DFT results

cubic GaIn2NaF6 [Fm-3m, No. 225]
functional: MS1
hole eff. mass (directional harmonic avg.): 1.996 m_e

orthorhombic MgPd2Pt2 [Immm, No. 71], in the Pt2Pd2Zn lattice
functional: HSE12
computed band gap: 0.0 eV

Ga2Al2P3Sb [R3m]
functional: GW (G0W0 from HSE06)
computed direct band gap: 1.307 eV

tetragonal LuYLi2S4 [I-4m2, No. 119]
functional: SCAN+rVV10
electron effective mass: 0.37 m_e

monoclinic SnIn4 [C2/m, No. 12]
functional: HSE12
computed band gap: 0.0 eV

trigonal Mn2SrSb2 [P-3m1, No. 164], (0001) plane strained biaxially by +1%
functional: SevenNet-l3i5 (machine-learned potential)
remark: not the ground state
strain energy E_s: 0.948 meV atom⁻¹
⟨σ_∥⟩ (tension positive): 0.535 GPa

tetragonal MgK2GeTe4 [I-42m, No. 121]
functional: PBEsol
atomic volume: 32 Å³/atom

orthorhombic CdMg2CaO4 [Cmmm, No. 65]
functional: r2SCAN+D3(BJ)-ATM
one-third of the trace of the high-frequency dielectric tensor: 3.692
mean long-wavelength refractive index: 1.921

rhombohedral YRb3I6 [R-3, No. 148]
functional: TPSSh
computed band gap: 4.5 eV

rhombohedral niobium gallium carbide [R3m, No. 160]
functional: r2SCAN
min. optical phonon freq. at Γ (imag. as negative): 112.5 cm^-1

tetragonal Ir2BaSi2 [I4/mmm, No. 139]
functional: PBEsol
formation energy per atom: -0.8 eV/atom

Zr2PdSi2 [P4/mbm]
functional: PBEsol
formation energy per atom: -1.0 eV/atom

tetragonal ScTiCu4GeAl [P4/mmm, No. 123]
functional: HSE06
DOS within ~0.2 eV of E_F: 0.292 states/eV per atom

triclinic CuCs3F6 [P-1, No. 2], under 6 GPa
functional: PBEsol+U
net spin moment: 0.2 μB/atom

monoclinic CdZnBeTe3 [Cc, No. 9]
functional: WC
computed band gap: 1.5 eV

TiGaB [P-6m2], +1% biaxial strain in the (0001) plane, other dimensions held
functional: PBEsol
remark: without LO-TO splitting
highest phonon wavenumber at q = 0 (without LO–TO splitting): 613 cm^-1

tetragonal RhRuLaAs2 [I-4m2, No. 119]
functional: PET-MAD-S 1.6 (machine-learned potential)
formation energy per atom: -1.0 eV/atom

rhombohedral TiZrN2 [R-3m, No. 166]
functional: r2SCAN
atomic volume: 11 Å³/atom

tetragonal AlPt5 [P4/mmm, No. 123]
functional: MS1
computed band gap: 0.0 eV

tetragonal Ir2LaGeSi [I4mm, No. 107]
functional: r2SCAN
(ρλ)_c: 11.38 10⁻¹⁶ Ω m²

rhombohedral Cu4PdY [R3m, No. 160], in the YPdAu4 lattice
functional: r2SCAN
min. optical phonon freq. at Γ (imag. as negative): -43.83 cm^-1

orthorhombic SnInAu [Pmn2_1, No. 31]
functional: PBEsol
formation energy per atom: -0.2 eV/atom

Ti2AgNiAl2 [P-6m2]
functional: PBEsol
bulk elastic modulus: 134 GPa

tetragonal CdSn4S3Se2 [I4mm, No. 107]
functional: PBEsol
formation energy per atom: -0.5 eV/atom

Cu3Au-type InNi3
functional: HISS
min. optical phonon freq. at Γ (imag. as negative): 147.7 cm^-1

tetragonal NiW2Ta3 [P4/mmm, No. 123]
functional: SevenNet-l3i5 (machine-learned potential)
atomic volume: 16 Å³/atom

GeHf2SiSb2 [P-4m2], on the lattice of GeNb2SiSb2
functional: r2SCAN+D3(BJ)
DOS within ~0.2 eV of E_F: 0.283 states/eV per atom

trigonal CuNi2 [P-3m1, No. 164]
functional: r2SCAN
DOS within ~0.4 eV of E_F: 0.978 states/eV per atom
spin polarisation near the Fermi level: -66.59 %
largest single-site spin moment (m_max): 0.699 μ_B

tetragonal Mo2CrV2 [I4mm, No. 107]
functional: LDA
remark: doubtful: it includes the strain energy of another functional's geometry
ΔE_mix vs. I4/mmm V2Cr3 and I4/mmm V2Mo3: 30.16 meV atom⁻¹

YNi3Cu2 [P6/mmm], +1.5% biaxial strain in the (0001) plane
functional: HSE06
DOS within ~0.2 eV of E_F: 0.406 states/eV per atom
strain energy E_s: 4.678 meV atom⁻¹
⟨σ_∥⟩ (tension positive): 3.479 GPa

tetragonal ZnLiPd6Pt4 [I4/mmm, No. 139]
functional: MACE-MPA-0 (machine-learned potential)
elastic stiffness coefficient c44: 82.30 GPa
VRH Poisson's ratio: 0.340
polycrystalline longitudinal sound velocity: 4.192 km s⁻¹
shear sound speed (polycrystalline): 2.064 km s⁻¹
Θ_D (elastic): 280.2 K

hexagonal GaSH [P-6m2, No. 187]
functional: HISS
atomic volume: 12 Å³/atom